B₃Ir (P6₃/mmc, no. 194)
functional: PBEsol
density of states within about 0.2 eV of the Fermi level: 0.405 states/eV per atom

GaMnPd₁₄ (P4/mmm, no. 123)
functional: HSE06
density of states within about 0.4 eV of the Fermi level: 0.504 states/eV per atom
spin polarisation near the Fermi level: -43.27 %
largest spin moment on one atom: 4.406 μB

ordered Hf₀.₂₅Zr₀.₇₅TaNb (Cm, no. 8)
functional: r2SCAN
density of states within about 0.4 eV of the Fermi level: 1.257 states/eV per atom
energy of mixing from HfTaNb and ZrTaNb in the P3m1 structure: 0.099 meV/atom

Fe2Co3Ge (P-3m1), (10-10) surface, 3.4 Å film
functional: PBEsol
surface energy: 2.69 J/m²

Ga₆SSe₅ (Cm, no. 8)
functional: HSE06+D3(BJ)
remark: doubtful: it includes the strain energy of another functional's geometry
energy of formation: -0.69 eV per atom

In₂Pt₃ (P6₃/mmc, no. 194), gallium atom occupying an indium lattice site (site 2 of 3), site fraction 1/16
functional: r²SCAN+SOC
density of states within about 0.4 eV of the Fermi level: 0.239 states/eV per atom

Ge₂Mn₃SiZr₃ (10-10) (P-62m, no. 189), 5.7 Å thick film
functional: HSE06
net moment: 1.05 μB per atom

BiO₃Y (Pna2₁, no. 33)
functional: MACE-MPA-0 (machine-learned potential)
shear modulus (Hill average): 41.91 GPa
Young's modulus (Hill average): 107.6 GPa
highest zone-centre vibration of the computed cell: 542.9 cm⁻¹
Poisson's ratio (Hill average): 0.284
longitudinal speed of sound in a polycrystal: 4.388 km/s
transverse speed of sound in a polycrystal: 2.412 km/s